ωB97X-D3(BJ) run on gas-phase ligand exchange between Co(CH₂CHCH₂)(CO)₃ and SiH(CH₃)₃ to form CoH(CO)₃ and Si(CH₂CHCH₂)(CH₃)₃ finished: r(Co–H) for the bond formed in the first product = 1.50 angstrom, MBO of the newly formed Co–H bond in product 1 = 0.70, q_Hirshfeld(Co) in product 1 = -0.07 e, length of the newly formed Si–C bond in the second product = 1.89 angstrom, Mayer bond order of the new Si-C bond in the second product = 1.03, Hirshfeld charge of the silicon atom in the second product = 0.39 e